Within r2SCAN+rVV10//rev-vdW-DF2, the surface step Al(N(CH3)2)(Cp)* → Al(Cp)* + N(CH3)2* on the Al-terminated NiAl(100) surface (remark: this method puts whole depositions too far uphill; an adsorbate's ring lies on the surface, and has nearly left its metal) is found to have a ΔrE for separately adsorbed species of 0.23 eV.

Within HSE06-D3(BJ)//r2SCAN+rVV10 with a ωB97M-V cluster correction, the etch step (*C)3CH + Cl(g) → (*C)3C• + HCl(g) (Cl• taking H) on diamond(111) with every top-layer C capped by a single H (0.88 nm² cell) (remark: not checked against measurements; without the halogen atom's spin-orbit coupling) is found to have a net reaction energy including product desorption, relative to the separated reactants of 0.01 eV.

The reaction S-S + H2O → S-OH + H-S of one molecule with one S-S bond in GeS2 in non-crystalline form (at one 2.05 Å bond picked for a low product, with the attacked S bonded to 2 S, and the leaving S to 1 S and 1 Ge at an angle of 98° to the bond) was studied in r2SCAN+rVV10 (remark: this method missed its lab check on reaction energies; a learned potential made the glass), where its reaction energy ΔE referenced to the isolated molecule and the bare glass, negative if favorable equals 0.56 eV.

Within rev-vdW-DF2, the reaction Ir(EtCp)(cod)* → Ir(cyclo[C(CHCH3)CHCHCHCH])(cod)* + H* on Ir(211) (cod: 1,5-cyclooctadiene) (remark: this method puts whole depositions too far uphill; an adsorbate's ring lies on the surface, and has nearly left its metal) is found to have a ΔrE for separately adsorbed species of -1.11 eV.

Within optB88-vdW//rev-vdW-DF2, the reaction Al(N(CH3)2)3* + ZrCpCl3* → Al(N(CH3)2)3Cl* + ZrCpCl2* on Al-terminated D023-ZrAl3(110) (remark: this method puts whole depositions too far uphill) is found to have a ΔrE for separately adsorbed species of -0.15 eV.

Within rev-vdW-DF2, the reaction SiH* → H* + Si* on Si-terminated Mo3Si(110) precovered with 8.9 C per nm² (1.35 nm² cell) (remark: not checked against measurements; the surface itself rearranges; the layer rearranges into a higher form than its reference, and a lower one may exist; an adsorbed atom has sunk below the surface; an adsorbed state may be short-lived; may include a further rebuilding of the surface) is found to have a ΔrE for separately adsorbed species of -0.35 eV.

Within rev-vdW-DF2, the reaction vtms* → Si(CH3)3* + CH2CH* on Al/Cu-terminated η2-CuAl(001) (axes b < c < a) (vtms: vinyltrimethylsilane, SiC5H12) (remark: not checked against measurements) is found to have a ΔrE for separately adsorbed species of 0.68 eV.

the elementary step HI_ad → H_ad + I_ad on the Ru(0001) surface in the presence of 2.0 coadsorbed CH2CHCHCH2 per nm² (1.02 nm² cell) was studied in rev-vdW-DF2 (remark: not checked against measurements), where its ΔrE for separately adsorbed species equals -2.40 eV.

Within r2SCAN+rVV10//rev-vdW-DF2, the reaction Si2H6* → 2 SiH3* on Si-terminated tetragonal WSi2(112) precovered with 4.0 N(CH3)2 per nm² (1.24 nm² cell) (remark: not checked against measurements) is found to have a ΔrE for separately adsorbed species of -0.75 eV.

The etch step *Zn + *OH + HF(g) + NH3(g) → *Zn-F + H2O(g) + NH3(g) (HF turning OH into H2O, with NH3 as the proton's relay, with its F going to Zn) on amorphous InGaZnO4 slab with an areal density of 6.9 OH per nm² (1.16 nm² cell) was studied in rev-vdW-DF2//r2SCAN+rVV10 (remark: not checked against measurements; one patch of a glass that a learned potential made; the product is barely a minimum; the surface is metastable, as it has a lower form), where its E(adsorbed products) − E(separated reactants) equals -1.62 eV.

Within HSE06-D3(BJ)//r2SCAN+rVV10 with a ωB97M-V cluster correction, the etch step (*Si)(*SiH)SiI2 → the surface without it + SiI2(g) (SiI2 leaving; once the site has reacted with 1 HI) on H-covered Si(110) with one adatom bound to each topmost Si (1.25 nm² cell) (remark: not checked against measurements) is found to have a reaction energy to the adsorbed products, before desorption of 0.42 eV.

Within r2SCAN+rVV10//rev-vdW-DF2, the formation of OH* and H* from H2O* on the Mo(321) slab with Cp preadsorbed at a surface density of 2.4 nm⁻² (1.67 nm² cell) (remark: not checked against measurements; the layer rearranges into a lower form than its reference; the layer has a lower arrangement that the search missed) is found to have a ΔrE for separately adsorbed species of -1.87 eV.